{"formula": "gaseous Ir(Me-amd)(CO)2", "case": "10 Pa in 100 Pa of N2, Me-amd: N,N'-dimethylacetamidinate", "xc": "unimolecular rate theory on CCSD(T)//PBE0-D3(BJ)", "remark": "the same calculation in ωB97M-V missed its lab check on main-group rates", "log10(k_max / s⁻¹) for total one-step unimolecular decomposition at 400 °C, with k_max an upper bound": -2.5}